rhombohedral NiPtF2(11-20) surface [R-3m, no. 166], film thickness 4.2 Å | HSE06 hybrid DFT (remark: doubtful: it includes the strain energy of another functional's geometry) | surface energy: 0.79 J/m²
orthorhombic CoPTe(100) surface [Pca2_1, no. 29], film thickness 5.8 Å | GGA-PBEsol | surface energy: 0.93 J/m²
orthorhombic MoHfGe(001) surface [Pnma, no. 62], film thickness 16.5 Å | optB86b-vdW (remark: doubtful: it includes the strain energy of another functional's geometry) | surface energy: 2.40 J/m²
monoclinic Rh3Ir7(010) surface [C2/m, no. 12], film thickness 3.8 Å | HSE03 (remark: doubtful: it includes the strain energy of another functional's geometry) | surface energy: 3.08 J/m²
Y3CoTe [P21/m], (010) surface, 11.6 Å film | GGA-PBEsol | surface energy: 1.19 J/m²
CoTi2Si2 [P4/mbm], (100) surface, 5.9 Å film | HSE06 hybrid DFT (remark: doubtful: it includes the strain energy of another functional's geometry) | surface energy: 2.60 J/m²
tetragonal Ru3Sc4Si(110) surface [P4/mmm, no. 123], film thickness 11.4 Å | BLYP (remark: doubtful: it includes the strain energy of another functional's geometry) | surface energy: 1.24 J/m²
monoclinic AlB2P2As(100) surface [C2, no. 5], film thickness 10.3 Å | vdW-DF3-opt1 (remark: doubtful: it includes the strain energy of another functional's geometry) | surface energy: 1.39 J/m²